At the LDA level, CaNi4S4O4 (space group C2/m) (remark: doubtful: it includes the strain energy of another functional's geometry) shows an energy of mixing from CaNi4O8 and CaNi4S8 in the R-3m structure of 29.09 meV/atom. According to PBEsol, Tl2MgSiS4 (space group No. 121) has a bulk modulus of 35 GPa. At the HSE06 level, RuMoNb2 (space group No. 123) shows a density of states within about 0.2 eV of the Fermi level of 0.262 states/eV per atom and a mean Fermi velocity of 8.306 10⁵ m/s. According to HSE06, Ta7Ti (space group No. 123) has a volume of 18.0 Å³/atom. At the r²SCAN+D3(BJ) level, HfPtS3Se (space group P3m1) shows a density of 7.092 g/cm³, a mean distance to the nearest neighbour of 2.487 Å and a mean distance from Hf to its 6 nearest neighbours of 2.539 Å. At the MACE-MPA-0 (machine-learned potential) level, TiW4 (space group I4/m) shows a bulk modulus of 293 GPa. According to PET-OMat-S (machine-learned potential), Al3CuFe2 (space group No. 123) (+0.75% uniaxial strain along [110]) has an energy relative to the unstrained cell of 0.484 meV/atom and a uniaxial stress, positive in tension of 1.734 GPa. According to r²SCAN+D3(BJ)-ATM, SrCa3Te2S2 (space group Cmmm) has a mean electronic relative permittivity of 5.209 and a long-wavelength refractive index (mean over directions) of 2.282.